compound & space group & experiment & method & E$_{form}$ [eV atom⁻¹] \\
\hline
ZnO2 & Pa-3 & formation enthalpy = -300 kJ/mol & HSE06 & -0.81 \\
SrCaMg4Al4N8 & P1 & - & PET-OMAD-S (machine-learned potential) & -1.17 \\
hexagonal Ga2S3 & P61 & Ga2S3 (Cc): formation enthalpy = -1.07 eV/atom (298 K) & MACE-MPA-0 (machine-learned potential) & -0.68 \\
hexagonal Pd$_{3}$CuCo$_{12}$ & P$\bar{6}$m2 & - & PBEsol & 0.07 \\